We ran r2SCAN+U on SrLa4Cr5O15 (C2/m) and found that its Sr 4d PDOS at EF (states/eV/Sr atom) is 0.050, its La 5d PDOS at EF (states/eV/La atom) is 0.078, its La 4f PDOS at EF (states/eV/La atom) is 0.037, its Cr 3d PDOS at EF (states/eV/Cr atom) is 1.43 and its O 2p PDOS at EF (states/eV/O atom) is 0.31.

When Ir5GaAl4 (P4/mmm) is calculated with r2SCAN, the Ir 5d PDOS at EF (states/eV/Ir atom) is 0.31, the Ga 4s PDOS at EF (states/eV/Ga atom) is 0.019, the Ga 4p PDOS at EF (states/eV/Ga atom) is 0.076 and the Al 3p PDOS at EF (states/eV/Al atom) is 0.064.

We ran r2SCAN+rVV10 on Rb3Ce2SnS6 (C2/m) and found that its Ce 5d PDOS at EF (states/eV/Ce atom) is 0.004, its Ce 4f PDOS at EF (states/eV/Ce atom) is 5.56, its Sn 5s PDOS at EF (states/eV/Sn atom) is 0.00, its Sn 5p PDOS at EF (states/eV/Sn atom) is 0.004 and its S 3p PDOS at EF (states/eV/S atom) is 0.004.

We ran r2SCAN+rVV10 on BaNiNpSe3 (Cmcm) and found that its Ba 5d PDOS at EF (states/eV/Ba atom) is 0.11, its Ni 3d PDOS at EF (states/eV/Ni atom) is 1.15, its Np 6d PDOS at EF (states/eV/Np atom) is 0.096, its Np 5f PDOS at EF (states/eV/Np atom) is 0.52 and its Se 4p PDOS at EF (states/eV/Se atom) is 0.14.

We ran r2SCAN on Rb2GdIrO6 (Fm-3m) and found that its Gd 5d PDOS at EF (states/eV/Gd atom) is 0.088, its Gd 4f PDOS at EF (states/eV/Gd atom) is 0.041, its Ir 5d PDOS at EF (states/eV/Ir atom) is 1.79 and its O 2p PDOS at EF (states/eV/O atom) is 0.53.

We ran r2SCAN on HfRhAu2 (P4/nmm) and found that its Hf 5d PDOS at EF (states/eV/Hf atom) is 0.72, its Rh 4d PDOS at EF (states/eV/Rh atom) is 0.35 and its Au 5d PDOS at EF (states/eV/Au atom) is 0.093.

We ran r2SCAN+rVV10 on CrSn3Se6 (R3) and found that its Cr 3d PDOS at EF (states/eV/Cr atom) is 0.31, its Sn 5s PDOS at EF (states/eV/Sn atom) is 0.23, its Sn 5p PDOS at EF (states/eV/Sn atom) is 0.060 and its Se 4p PDOS at EF (states/eV/Se atom) is 0.34.

When Zr2CoZn (P4/mmm) is calculated with r2SCAN, the Zr 4d PDOS at EF (states/eV/Zr atom) is 0.70, the Co 3d PDOS at EF (states/eV/Co atom) is 0.17 and the Zn 3d PDOS at EF (states/eV/Zn atom) is 0.010.

We ran r2SCAN on Ta3GaC (Cmcm) and found that its Ta 5d PDOS at EF (states/eV/Ta atom) is 0.54, its Ga 4s PDOS at EF (states/eV/Ga atom) is 0.011, its Ga 4p PDOS at EF (states/eV/Ga atom) is 0.11 and its C 2p PDOS at EF (states/eV/C atom) is 0.070.

We ran r2SCAN on Fe2Rh2Pt5 (Fmmm) and found that its Fe 3d PDOS at EF (states/eV/Fe atom) is 0.39, its Rh 4d PDOS at EF (states/eV/Rh atom) is 1.06 and its Pt 5d PDOS at EF (states/eV/Pt atom) is 0.51.

We ran r2SCAN on BaAu2Ga3 (C2/m) and found that its Ba 5d PDOS at EF (states/eV/Ba atom) is 0.59, its Au 5d PDOS at EF (states/eV/Au atom) is 0.098, its Ga 4s PDOS at EF (states/eV/Ga atom) is 0.058 and its Ga 4p PDOS at EF (states/eV/Ga atom) is 0.45.

We ran r2SCAN on SrMg2Au4 (I4/mmm) and found that its Sr 4d PDOS at EF (states/eV/Sr atom) is 0.32 and its Au 5d PDOS at EF (states/eV/Au atom) is 0.031.

We ran r2SCAN on Rh4GeSb3 (Pm) and found that its Rh 4d PDOS at EF (states/eV/Rh atom) is 0.49, its Ge 4s PDOS at EF (states/eV/Ge atom) is 0.053, its Ge 4p PDOS at EF (states/eV/Ge atom) is 0.16, its Sb 5s PDOS at EF (states/eV/Sb atom) is 0.054 and its Sb 5p PDOS at EF (states/eV/Sb atom) is 0.20.

We ran r2SCAN on La2Au4Al3Sn (P-4m2) and found that its La 5d PDOS at EF (states/eV/La atom) is 0.95, its La 4f PDOS at EF (states/eV/La atom) is 0.11, its Au 5d PDOS at EF (states/eV/Au atom) is 0.11, its Al 3p PDOS at EF (states/eV/Al atom) is 0.44, its Sn 5s PDOS at EF (states/eV/Sn atom) is 0.060 and its Sn 5p PDOS at EF (states/eV/Sn atom) is 0.28.

We ran r2SCAN on Ti3MoIn2 (Cmmm) and found that its Ti 3d PDOS at EF (states/eV/Ti atom) is 0.60, its Mo 4d PDOS at EF (states/eV/Mo atom) is 0.12, its In 5s PDOS at EF (states/eV/In atom) is 0.004 and its In 5p PDOS at EF (states/eV/In atom) is 0.071.

We ran r2SCAN on CaAg2 (Cmcm) and found that its Ca 3d PDOS at EF (states/eV/Ca atom) is 0.48 and its Ag 4d PDOS at EF (states/eV/Ag atom) is 0.035.